DFT results

gaseous MoCl5(SMe2), name: pentachloro(dimethyl sulfide)molybdenum by ωB97X-D3(BJ) -> zero-point energy 2.334 eV
amorphous 3:1:1 indium-gallium-zinc oxide, O atom (bonded to 1 In, 1 Ga and 1 Zn; 3.31 Å from the defect) at an O vacancy (charge +2; the missing O was bonded to 2 In and 2 Zn; nearest metals In at 2.2 Å, In at 2.3 Å, Zn at 2.4 Å, Zn at 2.8 Å and Zn at 3.0 Å) by DFT-r2SCAN (remark: such values missed their lab check; a learned potential made the glass) -> oxygen-17 quadrupolar coupling C_Q 3.50 MHz, electric field gradient asymmetry parameter 0.77
cleavage of one Al–Br bond in adsorbed Al(CH3CH(CH2)CH3)Br2 to give adsorbed Al(CH3CH(CH2)CH3)Br and Br on Al-terminated Al3Ta(110) by rev-vdW-DF2 (remark: this method missed its lab check; the top lies below the separated reactants or products) -> activation energy (Ea) relative to the adsorbed reactant state 0.35 eV, apparent activation barrier, referenced to the gas-phase reactant -1.89 eV
interstitial O at the coincidence interface of tetragonal MoSi2(110) with N-terminated TiN(111), one solute atom per 0.71 nm², matched at 4:9 surface cells, rotated by 0.1°, TiN strained by 0.9% and 0.6% by DFT-PBEsol (remark: the same calculation in r2SCAN missed its lab check; an idealized interface, with no sites tried inside the TiN; the fracture surfaces are metastable) -> Rice-Wang embrittlement energy per solute atom, signed negative for embrittlers and positive for cohesion enhancers, solute ending up on the MoSi2 fracture surface -0.72 eV
Si on Ta's site in amorphous Ta50N32O18, mean over sites by DFT-r2SCAN (remark: not checked against measurements; a learned potential made the glass; some hops don't start from their lowest state; sites were chosen for an easy hop of the host's atom) -> vacancy exchange barrier with a neighboring Ta vacancy 1.41 eV
SiHCl3 adsorbate on the clean (111) surface of iridium, coverage 0.98 per nm², reacted: split into SiCl2 (on Ir), H (on Ir) and Cl (on Ir), 1 Si-H and 1 Si-Cl bonds opened by r2SCAN+rVV10 (remark: this method missed its lab check; other products may be lower) -> adsorption energy with surface reaction, referenced to the gas-phase molecule (exothermic negative) -2.79 eV
gaseous SnCl2(OiPr), name: dichloro(isopropoxo)tin by binary-encounter-Bethe (BEB) theory on Hartree-Fock orbitals with an ωB97M-V threshold (remark: not checked against measurements) -> maximum total electron-impact ionization cross section 18.4 Å², electron ionization (EI) cross-section peak energy 74 eV
gas-phase dissociation CuCp(NH3)⁻ → Cu(NH3)⁻ + Cp by ωB97M-V//ωB97X-D3(BJ) (remark: not checked against measurements; more diffuse functions might bind the anion more) -> dissociation energy D_0 3.04 eV